Crystal  Case  Functional  Remark  Result
reaction Mo((CH3)3CN)(N(CH3)2)* → Mo((CH3)3CN)* + N(CH3)2* on Mo/N-terminated β-Mo2N(001)  -  rev-vdW-DF2  the program warned about an electronic state  molybdenum-nitrogen distance in the activated complex (bond being broken) 2.98 Å; imaginary frequency of the transition state (magnitude, rigid slab) 102 1/cm; q_ads(TS), net Bader charge -0.80 e; E_ZPE(TS) − E_ZPE(IS) -0.07 eV
melt-quenched amorphous InGaZnO4 (quench rate 270 K/ps)  O atom (neighbours Zn at 1.88 Å (which has 4 O), Zn at 1.99 Å (5 O), In at 2.09 Å (6 O), In at 2.21 Å (6 O); 2.34 Å from the defect) at interstitial H (charge 0; as H on metal; nearest metals Zn at 1.8 Å, Ga at 2.0 Å, Zn at 2.7 Å, In at 3.1 Å and Ga at 3.1 Å)  r2SCAN  a learned potential made the glass; the structure isn't a minimum in HSE06; this form is never the stable one in HSE06  spin-up minus spin-down s-electron count in the atomic PAW sphere 0.004 electrons; l = 1 projected spin population in the atom's PAW augmentation sphere 0.092 electrons
BCl3 on clean AlN(10-10)  coverage 1.08 per nm², reacted: split into BCl2 (on Al and N) and Cl (on Al), 1 B-Cl bond opened  ωB97M-V//r2SCAN+rVV10  not checked against measurements; other products may be lower  reactive adsorption energy E_ads vs. gas-phase adsorbate (more negative = stronger binding) -4.05 eV
amorphous indium gallium zinc oxide with an atomic ratio of In:Ga:Zn = 2:2:1  O atom (of a hydroxyl; neighbours Zn at 2.00 Å (which has 4 O), In at 2.18 Å (6 O); H at 0.976 Å; 0.98 Å from the defect) at interstitial H (charge +1; as a hydroxyl; nearest metals Zn at 2.4 Å, Zn at 2.4 Å, In at 2.7 Å, In at 3.4 Å and Ga at 3.5 Å), smeared by 1 eV, energy axis anchored to the peak position measured for ZnO  r2SCAN with half a core hole  such values missed their lab check; a learned potential made the glass  oxygen K-edge photoabsorption onset (defined by σ reaching 0.25 Mb) 533.34 eV; absorption-weighted mean photon energy ⟨E⟩ at the O K edge from 528 to 548 eV 539.66 eV; 1st peak energy in O K-XANES (of 2 peaks) 538.9 eV; absorption peak position E_peak at the O K edge (peak 2 of 2) 545.4 eV